DFT results

| Crystal | Symmetry | Functional | Volume [A^3/atom] |
|---|---|---|---|
| NiCo2Si6 | Immm | PW91 | 13 |